Calculated properties

formula, system, method, remark, ionization energy [eV]
ZnSnTe2, "two-dimensional (2D) nanosheet, bilayer, 180° twist, Te on top of Te", PBEsol+D3(BJ), doubtful, 5.7
InGaTe2, "sheet, two layers, turned 180°, Te over a hollow", PBE+D3(BJ), doubtful, 4.8
tungsten ditelluride (WTe2), "two-dimensional (2D) nanosheet, bilayer, one layer rotated by 180°, Te at the hollow site", rev-vdW-DF2, -, 5.0
lead selenide (PbSe), "two-dimensional (2D) nanosheet, bilayer, 0° twist, Pb at the hollow site", rVV10, doubtful, 6.0
Bi2SSe2, "sheet, two layers, parallel, Se over Bi", PBEsol+D3(BJ), -, 5.5
InTe, sheet, RPBE+D3(BJ), -, 5.4
SnS2, sheet, LDA, -, 6.9
indium monoselenide (InSe), "two-dimensional (2D) nanosheet, bilayer, 0° twist, Se atop In", PBE+D3, -, 5.6
gallium selenide (GaSe), "two-dimensional (2D) nanosheet, bilayer, one layer rotated by 180°, Se at the hollow site", LDA, -, 5.7
In2SeS, "two-dimensional (2D) nanosheet, 2L, θ = 180°, Se atop In", r2SCAN+D4, doubtful, 6.3
bismuth sulfide (Bi2S3), "two-dimensional (2D) nanosheet, 2L, θ = 180°, S atop Bi", PBEsol+D3(BJ), -, 5.8
VPO3, "sheet, two layers, parallel, O over a deeper O", r2SCAN+rVV10, "doubtful: the cells may be in different spin or electronic states, so their differences needn't come from the stated change", 5.1
SnSSe, "two-dimensional (2D) nanosheet, bilayer, 0° twist, Se atop S", PBE0@PBE, doubtful, 7.2
magnesium chloride (MgCl2), "two-dimensional (2D) nanosheet, 2L, θ = 0°, Cl aligned over a deeper Cl atom", PBE+D4, -, 8.2
tungsten diselenide (WSe2), "two-dimensional (2D) nanosheet, bilayer, 180° twist, Se on top of Se", rev-vdW-DF2, -, 5.3
GeBiSbSe4, sheet, LDA, doubtful, 5.1
molybdenum diselenide (MoSe2), "two-dimensional (2D) nanosheet, bilayer, one layer rotated by 180°, Se at the hollow site", r²SCAN, -, 5.3
molybdenum ditelluride (MoTe2), "two-dimensional (2D) nanosheet, bilayer, 0° twist, Te atop Mo", rev-vdW-DF2, doubtful, 5.1
ZrSSe, "two-dimensional (2D) nanosheet, bilayer, 0° twist, Se atop Zr", HSE06, doubtful, 6.1
Zn2PBr, "two-dimensional (2D) nanosheet, 2L, θ = 180°, Br atop P", r²SCAN, doubtful, 4.5
BiSbSe2Te, "sheet, two layers, turned 180°, Se over Se", rVV10, -, 5.6
CdF2, sheet, PBE+D3(BJ), -, 8.9
molybdenum disulfide (MoS2), "two-dimensional (2D) nanosheet, bilayer, one layer rotated by 180°, S at the hollow site", LDA, -, 5.6
PtSSe, "two-dimensional (2D) nanosheet, bilayer, 180° twist, Se on top of Se", LDA, doubtful, 5.8
CdCl2, "sheet, two layers, parallel, Cl over a deeper Cl", HSE06, -, 8.9
tungsten disulfide (WS2), "two-dimensional (2D) nanosheet, two monolayers in the same orientation, sulfur above sulfur", optB88-vdW, -, 5.8
Ga2SeS, sheet, PBE+D3(BJ), doubtful, 5.9
Sb2SeTe2, "sheet, two layers, parallel, Te over Te", PBEsol+D3(BJ), doubtful, 5.2
gallium telluride (GaTe), "two-dimensional (2D) nanosheet, bilayer, one layer rotated by 180°, Te at the hollow site", PBE+D3(BJ), -, 4.8
germanium selenide (GeSe), two-dimensional (2D) nanosheet, PBE+SOC, doubtful, 5.9
HfSSe, "two-dimensional (2D) nanosheet, bilayer, 180° twist, S on top of S", LDA, -, 5.8
WSSe, "two-dimensional (2D) nanosheet, bilayer, 0° twist, Se atop S", LDA, doubtful, 5.9